DFT results

We ran DFT-PBEsol on FrBrCl (space group C2/m) (at 4 GPa) and found that its lowest ω_opt(Γ) (< 0 if imaginary) is 21.13 cm⁻¹, its average ε∞ is 4.205 and its long-wavelength refractive index n∞ averaged over polarisation directions is 2.051.